## ordered CuMnP0.25As0.75 (#38)
MACE-MPA-0 (machine-learned potential) results
remark: not the ground state; without LO-TO splitting
highest zone-center phonon frequency: 250 cm-1

## Pb2HgSn2Te5 (P4mm), at 4 GPa
DFT-PBEsol results
volume: 28.1 Å³/atom